Calculations on RhKP4O12 in C2/m with r2SCAN shifted to the HSE06 gap yield a refractive index at 589 nm for light polarized at 34° to a of 1.60, a refractive index along the b axis at 589 nm of 1.60 and a principal refractive index at 589 nm (axis inclined 22° to c) of 1.67. Calculations on Ir2Mg4B3 in C2/m with r2SCAN meta-GGA yield a K_0 of 133 GPa.